First-principles data

a mean-field microkinetic model on rev-vdW-DF2 (worse than guessing on published processes) predicts that thermal ALD of Ir on Ir(111) from Ir(acac)(CO)2, then CH3CH2OH (doses: 10 Pa for 2 s then 100 Pa for 10 s, with 5 s purges, acac: acetylacetonate) (remark: this model missed its lab check; the model has no sink for the precursor's carbon, so any that stays limits growth; by-products leave only because the model's crowding weakens their binding; unlimited, CVD-like growth from an endless supply of gas, with solid C favoured) has a net Ir GPC at 300 °C of 0.63 atoms/nm² and a net Ir GPC at 400 °C of 9.3 atoms/nm². a mean-field microkinetic model on rev-vdW-DF2 (worse than guessing on published processes) predicts that thermal ALD of IrSi on Si-terminated IrSi(011) (axes b < a < c) from IrF6, then Si3H8 (doses: 10 Pa for 2 s then 100 Pa for 10 s, with 5 s purges) (remark: this model missed its lab check; some by-products' volatility is assumed; whether it grows is reversed if a metal atom can join or leave the film with one halogen; saturation is unsure, as dense layers rebuild the surface; by-products leave only because the model's crowding weakens their binding; self-limited growth, off the film's composition; the amount may depend on the film's assumed reach) has a net Ir GPC at 400 °C of 17 atoms/nm² and a net Si GPC at 400 °C of 28 atoms/nm².